Crystal	Space group	System	Method	Remark	Indium-115 isotropic HFC constant [MHz]	Anisotropic ¹¹⁵In hyperfine interaction constant b (A∥ = a + 2b) [MHz]
indium gallium zinc oxide (InGaZnO4)	P2/m	Al incorporated on the Zn sublattice adjacent to N incorporated on the O sublattice, Ga and Zn ordered in rows, charge +1, spin 1/2, on the O site with 2 Ga and 2 Zn at a mean 2.03 Å, about Cs symmetry, nucleus: In with 6 O at 2.15 to 2.23 Å, 3.19 Å from the atom with the most spin	hybrid DFT (HSE06)	the isotropic part lacks core polarization	-20.4	-0.40
c-indium sesquioxide	-	Fe incorporated on the In sublattice, charge +2, spin 3/2, on the In site with 6 O at a mean 2.18 Å, about S6 symmetry, nucleus: In with 6 O at 2.11 to 2.25 Å, 3.84 Å from the atom with the most spin, mean of 6 alike	hybrid DFT (HSE06)	the isotropic part lacks core polarization	17.6	0.40